Computed values

LDA gives a (0001)-oriented surface of Fe₃As [#194] (thickness t = 4.2 Å) a net magnetic moment of 1.98 μB per atom. r2SCAN+SOC gives PdAgCu₄Sn₂ [#6] a density of states within about 0.4 eV of the Fermi level of 0.298 states/eV per atom. GGA-PBEsol predicts that a substitutional selenium impurity at the copper site (site 2 of 2) in BaCu₃O₄ [#65] (1/12 substitution) (remark: doubtful) has a substitution energy of 0.89 eV. r2SCAN+SOC predicts that a (112̄0)-oriented surface of iridium monoboride [#187] (thickness t = 7.5 Å) has a work function of 5.40 eV. LDA predicts that a substitutional manganese impurity at the molybdenum site in MoAl₅ [#182] (25% Mn substitution) has a density of states within about 0.4 eV of the Fermi level of 0.234 states/eV per atom. LDA predicts that MgZn2Hg2Se2Te3 [P1] has a formation energy of -0.38 eV per atom. SevenNet-l3i5 (machine-learned potential) predicts that La₄In₃GaO₁₂ [#2] has a bulk modulus of 144 GPa. PET-MAD-S 1.6 (machine-learned potential) gives Mg₃ZnCd₂Se₃Te₃ [#8] a shear modulus (Hill average) of 16.57 GPa, a Young's modulus (Hill average) of 44.19 GPa, a highest zone-centre vibration of the computed cell of 262.2 cm⁻¹, an energy of mixing from MgCdSeTe and MgZnSeTe in the R3m structure of -1.522 meV/atom, a Poisson's ratio (Hill average) of 0.334 and a longitudinal speed of sound in a polycrystal of 3.804 km/s.